Simulation summary

compound & symmetry & case & method & work function Φ [eV] \\
\hline
Ag6La5Sr & - & slab model of the (010) surface, roughly 8 Å in thickness, a {110} face of the cubic parent, outermost silver substituted with magnesium & DFT-PBEsol & 3.6 \\
NiY5Se4 (110) surface & I4/m & 12.6 Å thick film & HLE17 & 3.7 \\
AlGaAsSb (010) surface & Cm & 5.3 Å thick film & DFT (LDA) & 4.6 \\
AlPd4Sc5 (110) surface & P4/mmm & 9.3 Å thick film & hybrid DFT (HSE06) & 3.6 \\
Ni3S2 & R32 & (0001) surface, 7.0 Å film & DFT-PBEsol & 5.4 \\
SnInCu (100) surface & P4/nmm & 6.7 Å thick film & DFT-PBEsol & 4.3 \\
Ca & - & slab model of the (0001) surface, approximately 13 Å thick, with La on the outermost Ca sites & hybrid DFT (HSE06) & 2.9 \\
perovskite FeCaO3 (100) surface & Pnma & 10.5 Å thick film & DFT-PBEsol & 5.5 \\